Calculated properties

crystal	space group	case	functional	result
DyZrB4	P6/mmm	(0001) surface	r²SCAN	surface energy per unit area 2.89 J/m2
Ga2Te3	I-42d	temperature: 600, bands: hse06, carriers: holes, doping: 19	phonons at Γ and the response to a field (r2SCAN+rVV10)	static permittivity entered in the AMSET transport calculation 14.1; ħω_po 17 meV